Computed values

tetragonal LaCu₂Ge₂ in No. 139, silicon substitutional on germanium, 25% Si doping; r2SCAN meta-GGA; lattice parameter along the a axis: 4.206 Å; c: 10.07 Å; average distance from the impurity site to the 5 nearest atoms: 2.397 Å; change in cell volume per atom: -1.482 %
rhombohedral ordered In₀.₅GaAl₀.₅O₃ in No. 146, tin substitutional on indium, 1 in every 4 substituted; DFT (PBEsol); lattice parameter along the a axis: 5.086 Å; c: 13.62 Å; average distance from the impurity site to the 6 nearest atoms: 2.170 Å; change in cell volume per atom: 0.906 %